DFT results

Formula	Space group	Case	Theory	Substitution energy E_sub [eV]
layered perovskite Sr2RuO4	I4/mmm	P substituting for O (next to 1 Ru), 1 in 20	GGA-PBEsol	5.22